Formula; Case; Functional; Remark; IR intensity per cell with the field normal to the surface [km/mol]
α-cristobalite SiO2(101) with 4.9 single silanols per nm²; "band of the Si-O stretch of O bonded to Si and Zr (mixed with the Zr-O stretch of O bonded to Si and Zr; one mode per cell) at the reacting site after the step O-SiMe3* + ZrCl4 → O-ZrCl3* + SiMe3Cl (earlier: SiMe3(NMe2) binds at O-H and loses NMe2 as HNMe2), 1.6 nm² cell"; DFT (PBEsol); "not checked against measurements; the product may have lower forms"; 420